DFT results

the reaction Mo((CH3)3CN)2(N(CH3)2)2* → Mo(CH3C(CH2)(CH3)N)((CH3)3CN)(N(CH3)2)2* + H* on Mo(110) precovered with 4.6 CO per nm² (A = 1.75 nm²) was studied in harmonic transition-state theory on rev-vdW-DF2 (remark: this method missed its lab check on clean surfaces' barriers; any barrier to entering the layer is left out; may be too fast, as any rise to the separated fragments isn't counted), where its log10 of the unblocked reaction probability per gas-surface encounter at 300 °C (no blocking by the layer) equals 0.0. The Y-S pair (Y_Hf–S_O) in monoclinic HfO2 (charge -1, on the O site with 3 Hf at 2.04 to 2.14 Å, atom: Hf with 6 O at 2.05 to 2.28 Å and 1 S at 2.38 Å, 2.4 Å from the defect) was studied in r²SCAN, where its ground-state Bader charge of Hf equals 2.54 e and its shift in the QTAIM atomic charge of Hf from its value in the defect-free crystal equals -0.11 e.